* an O vacancy with added 2 H near the interface of amorphous Hf0.5Zr0.5O2 on amorphous SiO2, 1.2 Å into the amorphous Hf0.5Zr0.5O2 from interface 1: DFT-r2SCAN (remark: one site in one model; a metastable level in HSE06; the passivant doesn't stay bonded at the defect; a nearby site is lower; a lower state of another sort isn't counted; its depth differs with its charge; the same calculation in HSE06 missed its lab check) ε(+4/+3) − E_VBM, a-Hf0.5Zr0.5O2 3.47 eV